DFT results

We ran GGA-PBEsol on MnCuAl [P4/nmm, tetragonal] and found that its cell volume per atom is 12 Å³ per atom.